Calculated properties

Calculations on SiGe$_{7}$ (space group P$\bar{4}$3m) (ε$_{biax}$ = -1.5% in the (001) plane, all other strains zero) with B3PW91 (remark: doubtful: the step to a band edge, which was taken from another method's bands, may not hold here) yield a calculated band gap of 1.1 eV.

With AM05, we obtain for K$_{4}$AlTaCl$_{12}$ (space group R$\bar{3}$m) (+0.8% (10$\bar{1}$0) biaxial strain) a hole mass (harmonic mean over directions) of 2.091 m_e.

Calculations on Zr$_{6}$CoAl$_{2}$ (space group P$\bar{6}$2m) (+3% [11$\bar{2}$0] uniaxial strain) with PBEsol (remark: doubtful: the k-mesh, or the interpolation on it, may be too coarse) yield a density of states within about 0.2 eV of the Fermi level of 1.141 states/eV per atom.

With PET-OMAD-S (machine-learned potential), we obtain for WNb$_{2}$C$_{3}$ (space group P$\bar{3}$m1) (+2% (0001) biaxial strain) a volume of 11 Å³ per atom.

With PBE, we obtain for VCo$_{4}$Si$_{10}$ (space group I4/mmm) (remark: doubtful) a largest spin moment on one atom of 0.598 μB.

With PBEsol, we obtain for SnSi$_{3}$O$_{8}$ (space group C2/m) a calculated band gap of 3.3 eV.

Calculations on Co$_{2}$Ni$_{3}$CuAl$_{6}$ (space group Cm) with EAM (force field) yield a lowest optical phonon at the zone centre (negative if imaginary) of 63.46 cm⁻¹.

Calculations on YSc$_{3}$Ni$_{4}$Sb$_{4}$ (space group P$\bar{4}$3m) (at 12 GPa) with MACE-MPA-0 (machine-learned potential) yield a volume of 18 Å³ per atom.

Calculations on Si$_{3}$GeN$_{4}$SeO (space group P1) (+1.5% (100) biaxial strain) with revTPSS (remark: doubtful) yield a hole mass (harmonic mean over directions) of 1.901 m_e.

With HSE06@PBE, we obtain for HfZrO$_{4}$ (hafnium zirconate) (space group Pmmn) (+2% [010] uniaxial strain) a calculated band gap of 6.1 eV.

With MACE-MPA-0 (machine-learned potential), we obtain for HfZrTa2O8 (space group P-4m2) a volume of 11 Å³ per atom.

Calculations on Co$_{2}$NiSi$_{6}$ (space group P$\bar{3}$m1) (-0.5% (0001) biaxial strain) with PET-OMAD-S (machine-learned potential) yield an energy relative to the unstrained cell of 0.654 meV/atom and a mean in-plane stress, positive in tension of -1.677 GPa.

With r2SCAN, we obtain for Al$_{2}$SbAs (space group P$\bar{4}$m2) a lowest optical phonon at the zone centre (negative if imaginary) of 87.66 cm⁻¹.

With PBEsol, we obtain for Ru2AsS (space group Pmm2) a density of states within about 0.2 eV of the Fermi level of 0.507 states/eV per atom and a mean Fermi velocity of 3.660 10⁵ m/s.

Calculations on Ga$_{2}$Al$_{2}$AsSb$_{3}$ (space group R3m) (-2.25% [0001] uniaxial strain) with PET-OMat-S (machine-learned potential) (remark: without LO-TO splitting) yield a highest zone-center phonon frequency of 330 cm⁻¹.

With GW (G₀W₀@LDA), we obtain for W$_{2}$SeTe$_{3}$ (space group P3m1) a calculated band gap of 0.9 eV.

Calculations on Ti3C2Ge (space group P63/mmc) (+1.5% biaxial strain in the (0001) plane) with PBEsol yield a density of states within about 0.4 eV of the Fermi level of 0.309 states/eV per atom, an energy relative to the unstrained cell of 6.880 meV/atom and a mean in-plane stress, positive in tension of 6.008 GPa.

With PBEsol, we obtain for In$_{6}$P$_{5}$As (space group Cm) (-2% [001] uniaxial strain) a hole mass (harmonic mean over directions) of 0.085 m_e, an energy relative to the unstrained cell of 2.985 meV/atom and a uniaxial stress, positive in tension of -1.709 GPa.

Calculations on LaBi2 (space group Cmce) with PBE+D3(BJ) yield a formation energy of -0.8 eV per atom.

Calculations on Zr2HfCN2 (space group I4/mmm) with PBE yield a density of states at the Fermi level of 0.267 states/eV per atom.

Calculations on LuGaO$_{3}$ (space group P6$_{3}$/mmc) with PBE0@PBE yield a calculated smallest direct gap of 5.518 eV.

Calculations on Hg$_{2}$SSe (space group Cc) with PBEsol yield a density of 7.806 g/cm³, a mean distance to the nearest neighbour of 2.579 Å, a lattice constant a of 8.513 Å, a lattice constant b of 14.73 Å, a lattice constant c of 8.149 Å and a β of the conventional cell of 121.5 °.

Experimentally, Ag2O (Pn-3m) has a band gap of 1.2 eV. With PBE, we obtain for cubic disilver oxide (remark: doubtful: so small a gap may close between the k-points) a calculated band gap of 0.1 eV.

Calculations on nitratine (nitrate of soda) (at 1.5 GPa) with PBE yield a calculated band gap of 3.0 eV.

With PBEsol, we obtain for a sheet of VS$_{2}$ (vanadium(IV) sulfide) (fixed WS$_{2}$ cell) (remark: without LO-TO splitting) a highest zone-center phonon frequency of 421 cm⁻¹.

Calculations on a sheet of O$_{3}$Br with PBE yield a mean distance to the nearest neighbour of 1.708 Å, a height between the outermost atoms of 2.418 Å, a lattice constant b of 11.01 Å and a mean distance from the Br site to its first shell of neighbours of 1.870 Å.

Calculations on CsNaNiF$_{4}$ (space group I4mm) with SevenNet-0 (machine-learned potential) yield a bulk modulus of 29 GPa.

With PBE, we obtain for ZrCo$_{2}$ (space group Fd$\bar{3}$m) (+1% (001) biaxial strain) a calculated band gap of 0.0 eV.

With LDA, we obtain for Mg$_{2}$GeO$_{4}$ (magnesium orthogermanate) (space group Fd$\bar{3}$m) (-1% (110) biaxial strain) an energy relative to the unstrained cell of 2.179 meV/atom and a mean in-plane stress, positive in tension of -3.564 GPa.

Calculations on TiMoSe2 (space group P-3m1) with PW91 yield a density of states within about 0.2 eV of the Fermi level of 0.783 states/eV per atom and a mean Fermi velocity of 3.486 10⁵ m/s.

Calculations on WMo₂ReS₈ (space group Pmm2) (+1.5% [001] uniaxial strain, lateral dimensions fixed) with GFN1-xTB (tight binding) yield a calculated band gap of 0.0 eV.

In the lab, Si0.5Ge0.5 (alloy, amorphous) shows an optical gap of 1.45 eV (film, hydrogenated a-Si,Ge:H, about 50 at.% Ge, glow discharge, Tauc plot). With LDA, we obtain for SiGe (space group P$\bar{6}$m2) (ε$_{biax}$ = -1.5% in the (10$\bar{1}$0) plane, all other strains zero) a calculated band gap of 0.2 eV.